Calculated properties

- Hf2IrPdSnAs (space group #160): r²SCAN K0 153 GPa
- Sr3Zn3Te2O12 (space group #230): r2SCAN+rVV10 K0 126 GPa
- CaHo2MgSe4 (space group I4/mmm): r²SCAN K0 73 GPa
- PuB6O12 (space group R-3): r2SCAN+rVV10 K0 20 GPa
- In4PbBi2Te (space group #99): r2SCAN+rVV10 K0 35 GPa
- InTiTe2 (space group #166): r2SCAN+rVV10 K0 45 GPa
- GaCl3 (space group P-31m): r2SCAN+rVV10 K0 21 GPa
- Ca3MgBi2I2 (space group Cc): r²SCAN K0 22 GPa